{"formula": "subsurface interstitial N under the stepped Mo(321) surface", "case": "the most weakly bound atom of an adsorbed layer of 10.8 N atoms/nm² (6 per cell), with the others left on the surface, most stable site 2.15 to 4.3 Å deep", "xc": "BEEF-vdW on rescaled rev-vdW-DF2 geometries", "remark": "the same calculation in rev-vdW-DF2 missed its lab check on pure metals; a whole plane shifted sideways, so it may depend on the slab's size", "E − E(N on surface) [eV]": 1.25}